Calculated properties

Sc-Zn-In compound ScZnIn (#157), Ag dopant on a Zn site (next to 3 In and 6 Sc), 1 in 9 by HSE06 => substitutional energy 0.03 eV
PtSe4Ta2Te2 (#12) by optB88-vdW => electronic DOS in a window of about ±0.4 eV centered on the Fermi energy 0.182 states/eV per atom
Sr3Ag2Zn2P4 (strontium silver zinc phosphide) (#164), As dopant on a P site (3-fold site), 1 in 12 by vdW-DF2 => electronic DOS in a window of about ±0.4 eV centered on the Fermi energy 0.091 states/eV per atom
GaB4P5 (R3m), Al substituting for Ga, 1 in 4 by PET-MAD-S 1.6 (machine-learned potential) => substitutional energy -0.28 eV
S4SnTe (#31), In dopant on a Te site, 1 in 4 by LDA (remark: doubtful) => net magnetic moment of the simulation cell (spin only) 0.000 Bohr magnetons, maximum atom-resolved spin moment 0.000 Bohr magnetons
NdZnAsO (P4/nmm), (101) surface, 3.6 Å film by HSE06 (remark: doubtful: this k-mesh is coarse for a metal) => conduction band minimum below the vacuum level 1.99 eV
HgZnS2 (mercury zinc sulfide) (#33), Cl dopant on a S site (site 1 of 2), 1 in 16 by r²SCAN => calculated maximum bandgap in the neighbourhood of the Fermi energy 1.052 eV, calculated E_gap (HOMO-LUMO) 0.000 eV
O2RbSb (#15), neutral vacant Sb site, 32-atom cell by BEEF-vdW => net magnetic moment of the simulation cell (spin only) 1.001 Bohr magnetons, maximum atom-resolved spin moment 0.187 Bohr magnetons